Calculated properties

dangling bond of C3≡Si• type near the Al2O3/4H-SiC(0001) interface, distance from interface 1 0.9 Å, within 4H-SiC, (0001) Si-face in contact with Al2O3 | HSE06 (remark: one site in one model; this method failed its lab check) | trap energy E_T − E_V for the +1/0 transition, with E_V of 4H-SiC: 1.66 eV | +1/0 charge-transition level with respect to the 4H-SiC CBM, positive below it: 1.48 eV | Fermi level above the amorphous Al2O3 VBM at which charge states +1 and 0 have equal formation energy: 3.25 eV | energy from the +1/0 transition level up to the amorphous Al2O3 CBM: 2.18 eV | trap energy E_T − E_V for the 0/-1 transition, with E_V of 4H-SiC: 2.52 eV | 0/-1 charge-transition level with respect to the 4H-SiC CBM, positive below it: 0.61 eV
near-interface carbon interstitial in SiO2/4H-SiC(11-20), 4.7 Å deep in a-SiO2 from interface 1, coordination 2 O + 1 Si (q = +2), 1 O + 2 Si (q = -2) | TASK (remark: one site in one model; one charge is only metastable; not converged with the cell's size; the same calculation in HSE06 missed its lab check) | trap energy E_T − E_V for the -1/-2 transition, with E_V of 4H-SiC: 3.22 eV